{"compound": "Hf2Zr5C3N4", "space_group": "R3m", "system": "at a pressure of 8 GPa", "method": "DFT-PBEsol", "density of states within about 0.4 eV of the Fermi level [states/eV per atom]": 0.238}
{"compound": "Ag10AlCd", "space_group": "C2/m", "system": "ε_biax = -0.75% in the (010) plane", "method": "TM", "density of states within about 0.4 eV of the Fermi level [states/eV per atom]": 0.282}